Calculated properties

Fm-3m TiN(100) on P21/m HfS3(001) by r2SCAN+rVV10 with HSE06 band edges (remark: this method failed a lab check: a barrier's change between two metals on one substrate) -> electron barrier 0.660 eV, hole barrier 1.28 eV
Ir(111) on YF3(010) (β-YF3 structure) by r2SCAN+rVV10 with HSE06 band edges -> electron barrier 4.83 eV
orthorhombic NiSi(001)/tetragonal Cu2HgGeS4(103) stack by r2SCAN+rVV10 with HSE06 band edges (remark: this method failed a lab check: a barrier's change between two metals on one substrate) -> electron barrier 0.216 eV, hole barrier 0.868 eV
Ba on SiGe(110) by r2SCAN with HSE06 band edges -> electron barrier 0.644 eV, hole barrier 0.390 eV
3C-Ag(110)/orthorhombic Ag2BaSnS4(001) stack, lattice match 2 by r2SCAN+rVV10 with HSE06 band edges (remark: this method failed a lab check: a barrier's change between two metals on one substrate) -> electron barrier 0.634 eV, hole barrier 0.686 eV
Ni(001)–WO3(−101) (monoclinic tungsten trioxide structure) interface by r2SCAN+rVV10 with HSE06 band edges -> electron barrier 0.0564 eV
P4/mmm MnAl(201) on F-43m GaN(110) by r2SCAN+rVV10 with HSE06 band edges (remark: this method failed a lab check: a barrier's change between two metals on one substrate) -> electron barrier 1.03 eV, hole barrier 1.98 eV
tetragonal Ta3B2(100)/SiO2(001) [P41212] stack, lattice match 2 by r2SCAN+rVV10 with HSE06 band edges (remark: this method failed a lab check: a barrier's change between two metals on one substrate) -> electron barrier 3.19 eV, hole barrier 4.37 eV